{"formula": "Mo((CH3)3CN)(N(CH3)2) adsorbed on Si-terminated Mo5Si3(110)", "xc": "RPBE//rev-vdW-DF2", "remark": "the same calculation in rev-vdW-DF2 missed its lab check; a ligand is bound by another atom than usual", "formation energy w.r.t. Mo(s) + CH₄(g) + NH₃(g) + H₂(g) [eV]": 6.56}
{"formula": "a-Si₃N₄ slab terminated by NH₂ (4.3 nm⁻²) and NH (4.3 nm⁻²)", "case": "trimethylamine adsorbed, in-plane cell area 1.16 nm²", "xc": "r2SCAN+rVV10", "remark": "one patch of a glass that a learned potential made; the slab has a lower form", "shortest distance from the molecule's N to the surface's H [Å]": 2.10, "total Bader charge of the adsorbed molecule [e]": 0.00}
{"formula": "gas-phase reaction SiF3(StBu) → SiF3(SH) + Me2C=CH2", "xc": "transition-state theory on CCSD(T)//PBE0-D3(BJ)", "remark": "not checked against measurements", "log10 of the HPL rate constant k∞ in s⁻¹ at 200 °C": -8.2, "log10 of the HPL rate constant k∞ in s⁻¹ at 300 °C": -4.3, "log10 of the HPL rate constant k∞ in s⁻¹ at 400 °C": -1.6}
{"formula": "diamond cubic Si", "sg": "Fd-3m", "case": "Au on Si's site next to C on Si's site, charge -1, spin 1, about C3v symmetry, nucleus: C with 3 Si at 1.92 Å and 1 Au at 2.26 Å, part of the defect, 2.26 Å from the atom with the most spin", "xc": "PBEsol on HSE06 geometries", "carbon-13 contact hyperfine coupling [MHz]": -2.58, "axial component b of the carbon-13 hyperfine tensor (A∥ = a + 2b) [MHz]": -0.98, "N↑ − N↓ in the atom's Voronoi cell [electrons]": 0.032}
{"formula": "Ir(100) with one top-layer Ir atom replaced by Si", "xc": "RPBE on rescaled rev-vdW-DF2 geometries", "remark": "the same calculation in rev-vdW-DF2 missed its lab check on pure metals; the real surface reconstructs, unlike this one", "substitution energy of Si for Ir relative to bulk Si and bulk Ir [eV]": -1.10, "energy of segregation from the corresponding site 3.8 Å deep to this site (negative if favorable) [eV]": -0.90}
{"formula": "amorphous HfSiO₄ network", "case": "one N2 molecule, diffusion bottleneck of a single cell, in an Hf2Si6O8 ring, centered 1.5 Å from the closest atom of the guest-free glass, closest contact d(N–O) = 2.46 Å", "xc": "PBE0-D3(BJ) on r2SCAN+rVV10 geometries", "remark": "not checked against measurements; a learned potential made the glass; bonds of the glass change", "Ea for permeation (highest transition state on the easiest route through the glass vs. the free gas) [eV]": 1.20, "ETS − E_min for diffusion (TS: highest point of the easiest path through the glass, min: lowest-energy site) [eV]": 1.54}
{"formula": "w-CoO(0001) with a bridging OH density of 5.7 × 10¹⁴ cm⁻² (Co native oxide model)", "case": "reaction Ru(tmm)(CO)3 → C7H5O3Ru* + H* (by C-H scission; Ru(tmm)(CO)3 = tricarbonyl(trimethylenemethane)ruthenium) at a full inhibitor layer of acetic acid (bound by AcOH + OH* → C2H3O2* + H2O; 5.7 per nm²), 1.40 nm² surface unit cell, gas-phase pressure of 10 Pa", "xc": "transition-state theory on rev-vdW-DF2//r2SCAN+rVV10", "remark": "not checked against measurements; from a constrained structure, not a true saddle; this method nearly closes the oxide's gap; with estimated vibrations", "log10 of the forward rate constant from the adsorbed state (s⁻¹) at 250 °C": -18.9}
{"formula": "the gas-phase dissociative ionization e⁻ + Mo(O)Et → MoO⁺ + C2H5 + 2 e⁻", "xc": "ωB97M-V//ωB97X-D3(BJ)", "remark": "not checked against measurements; a ground state's spin is unsure", "0 K thermochemical threshold energy [eV]": 10.24}